| formula | symmetry | system | theory | remark | shortest Ag-Ag distance (among the unstrained crystal's neighbours, at the highest stress) [Å] | longest Ag-Ag distance (among the unstrained crystal's neighbours, at the highest stress) [Å] |
|---|---|---|---|---|---|---|
| Ag | Fm3̄m | in tension along [111], other stresses relaxed | r²SCAN | past the first instability in r2SCAN | 2.81 | 3.30 |